Calculated properties

At the r²SCAN+D4 level, the (100) surface of SrSiAs2O8 (C2/m) (11.8 Å film) shows a surface energy σ of 2.21 J/m2.
At the PET-OMat-S (machine-learned potential) level, Y4PdNi(001) (C2/c) (7.7 Å thin film) shows a surface energy σ of 0.92 J/m2.
At the DFT (PBEsol) level, Li2YO6I(11-20) (R-3) (7.7 Å thin film) shows a surface energy σ of 1.48 J/m2.
According to vdW-DF2, Sc3NiAl3Si2(10-10) (P-62m) (5.7 Å thin film) (remark: doubtful: it includes the strain energy of another functional's geometry) has a surface energy σ of 1.10 J/m2.
At the DFT-LDA level, NaAlSi(100) (P4/nmm) (6.2 Å thin film) shows a surface energy σ of 0.83 J/m2.
According to rVV10, Ni3Sn-type UPt3(0001) (9.9 Å thin film) has a surface energy σ of 1.59 J/m2.
At the HSE06 hybrid DFT level, the (001) surface of Pd4Ag5 (I4/mmm) (4.0 Å film) (remark: doubtful: it includes the strain energy of another functional's geometry) shows a surface energy σ of 1.14 J/m2.
According to DFT (PBEsol), the (010) surface of Ca6Pt5Ag (Cmmm) (7.3 Å film) has a surface energy σ of 0.91 J/m2.